First-principles data

thulium cobaltite (Pnma), at 600 K by r2SCAN+U → 50% thermal conductivity accumulation frequency 70 cm⁻¹, 90% thermal conductivity accumulation frequency 292 cm⁻¹